| Compound | Symmetry | Method | Result | experiment |
|---|---|---|---|---|
| Chevrel-phase LaMo6Se8 | - | HSE06 hybrid DFT | calculated bandgap 0.00 eV | band gap 0 eV (Chevrel phase, a metal, no gap) |
| Fe5Cu | Cmmm | r2SCAN meta-GGA | CIE 1976 lightness 78; CIELAB red-green coordinate a* 1; CIE 1976 b* coordinate 4; C* (CIELAB color) 4 | - |